First-principles data

Within HISS, a La atom occupying a Hf lattice site (La_Hf) in monoclinic HfO2 (space group P2_1/c) (net magnetization 3 μB (q = +2), 2 μB (q = +1)) (remark: the same atoms are lower as another defect; the host also self-traps holes; from an extrapolated curve; such barriers missed their lab check, and real ones can be far lower) is found to have a classical capture barrier from the configuration-coordinate curves (hole capture at charge +1) of 0.08 eV and a Marcus capture barrier (hole capture at charge +1) of 0.08 eV.